Relaxed structures from a DFT study of As on N's site next to Ca on Ga's site in GaN (P63mc)

They can include metastable forms, forms that only their symmetry keeps from distorting, and reference structures, such as a clean host or a free molecule. Many lattices were held, and may come from another functional. Learned potentials proposed many of the starting structures, and made any amorphous part.

A supercell with the defect (1 As, 1 Ca, 77 Ga and 77 N atoms, net moment 1 μB), relaxed in HSE06:
156
Lattice="11.1438 -2.7574 5.1846 -1.592 -8.2721 10.3692 6.3679 -5.5148 -10.3692" pbc="T T T"
N 7.964 -6.418 -8.409
Ga 6.365 -7.342 -7.802
N 6.38 -7.329 -5.853
N 9.556 -7.359 -5.844
N 12.743 -7.358 -5.837
N 4.785 -4.606 -5.849
Ga 6.391 -9.153 -5.193
Ga 9.544 -9.189 -5.183
Ga 4.785 -6.434 -5.199
Ga 7.97 -6.435 -5.217
Ga 11.144 -6.447 -5.214
N 15.915 -9.196 -3.28
N 7.965 -6.461 -3.277
N 11.155 -6.477 -3.275
N 6.333 -3.657 -3.275
N 6.399 -9.161 -3.243
N 9.552 -9.186 -3.233
N 12.734 -9.2 -3.231
N 4.786 -6.433 -3.243
N 3.189 -3.681 -3.244
Ga 7.856 -4.65 -2.656
Ga 7.966 -10.107 -2.596
Ga 11.137 -10.102 -2.591
Ga 14.333 -10.115 -2.611
Ga 4.817 -10.04 -2.595
Ga 12.744 -7.371 -2.587
Ga 15.913 -7.367 -2.614
Ga 6.375 -7.346 -2.592
Ga 9.554 -7.349 -2.6
Ga 4.769 -4.6 -2.598
N 7.664 -4.757 -0.753
N 11.448 -4.765 -0.751
N 14.35 -10.118 -0.66
N 4.693 -4.603 -0.652
N 6.366 -12.866 -0.641
N 4.767 -10.121 -0.643
N 7.959 -10.114 -0.642
N 11.128 -10.086 -0.641
N 3.174 -7.362 -0.648
N 6.322 -7.415 -0.647
N 12.783 -7.418 -0.648
N 9.547 -7.334 -0.642
N 3.197 -1.837 -0.637
Ga 4.791 -11.944 0.018
Ga 7.96 -11.947 -0.002
Ga 11.113 -11.913 -0.002
Ga 14.336 -11.946 -0.019
Ga 6.357 -9.221 0
Ga 9.541 -9.173 -0.005
Ga 12.757 -9.226 -0.015
Ga 7.9 -6.473 -0.019
Ga 11.203 -6.482 -0.019
Ga 4.763 -6.439 -0.015
Ga 14.341 -6.44 -0.021
Ga 3.143 -3.677 -0.006
Ga 6.293 -3.699 -0.018
Ga 1.62 -0.903 0.017
N 14.336 -11.944 1.943
N 3.192 -9.195 1.941
N 12.756 -9.234 1.938
N 7.887 -6.53 1.942
N 11.2 -6.533 1.943
N 4.753 -6.442 1.946
N 3.126 -3.669 1.944
N 6.239 -3.677 1.944
N 9.547 -14.697 1.956
N 4.777 -11.964 1.961
N 7.956 -11.948 1.953
N 11.104 -11.911 1.952
N 6.354 -9.24 1.951
N 9.536 -9.181 1.95
N 1.589 -6.433 1.951
As 9.545 -3.679 2.011
Ga 6.376 -12.859 2.607
Ga 9.539 -12.861 2.6
Ga 12.7 -12.785 2.582
Ga 4.764 -10.131 2.586
Ga 7.961 -10.119 2.598
Ga 11.133 -10.085 2.577
Ga 14.345 -10.118 2.586
Ga 3.169 -7.362 2.588
Ga 6.309 -7.422 2.585
Ga 12.78 -7.423 2.584
Ga 9.541 -7.342 2.579
Ga 7.646 -4.768 2.649
Ga 11.45 -4.768 2.647
Ga 1.563 -4.598 2.596
Ga 4.679 -4.604 2.59
Ga 3.18 -1.838 2.581
Ga 6.365 -1.835 2.581
N 12.733 -12.856 4.532
N 1.681 -10.116 4.538
N 4.796 -10.112 4.526
N 11.147 -10.098 4.524
N 3.184 -7.35 4.541
N 6.351 -7.356 4.535
N 12.715 -7.367 4.536
N 9.54 -7.338 4.53
N 1.593 -4.595 4.545
N 4.758 -4.595 4.541
N 14.322 -15.579 4.575
N 6.387 -12.853 4.565
N 9.548 -12.862 4.563
N 7.97 -10.113 4.561
N 7.91 -4.622 4.574
N 11.188 -4.615 4.574
Ga 9.546 -3.679 5.128
Ga 12.711 -14.685 5.197
Ga 4.767 -11.943 5.154
Ga 7.968 -11.941 5.238
Ga 11.153 -11.929 5.16
Ga 14.328 -11.949 5.178
Ga 3.228 -9.186 5.184
Ga 6.366 -9.189 5.164
Ga 9.568 -9.177 5.156
Ga 12.737 -9.198 5.183
Ga 7.944 -6.461 5.2
Ga 11.135 -6.457 5.195
Ga 1.591 -6.434 5.183
Ga 4.767 -6.429 5.183
Ga 6.338 -3.669 5.199
N 12.729 -14.703 7.139
N 11.189 -11.93 7.097
N 0.124 -9.192 7.133
N 3.237 -9.178 7.136
N 6.351 -9.158 7.1
N 9.594 -9.158 7.095
N 1.598 -6.429 7.136
N 4.768 -6.417 7.131
N 7.956 -6.444 7.14
N 11.136 -6.425 7.134
N 7.969 -11.941 7.247
Ga 9.671 -12.933 7.716
Ga 7.972 -9.973 7.72
Ga 12.757 -12.867 7.78
Ga 1.685 -10.117 7.777
Ga 4.804 -10.108 7.776
Ga 11.146 -10.109 7.773
Ga 0.009 -7.35 7.773
Ga 3.189 -7.345 7.775
Ga 6.351 -7.331 7.782
Ga 9.556 -7.336 7.784
N 7.965 -9.765 9.623
Ca 7.967 -11.947 9.748
N 4.787 -10.111 9.734
N 11.143 -10.115 9.731
N 3.176 -7.351 9.728
N 6.328 -7.275 9.727
N 9.594 -7.285 9.724
Ga 11.223 -11.974 10.354
Ga 3.196 -9.186 10.371
Ga 6.358 -9.113 10.354
Ga 9.574 -9.119 10.357
N 6.311 -9.086 12.314
N 9.613 -9.095 12.318
Ga 7.959 -9.761 13.019
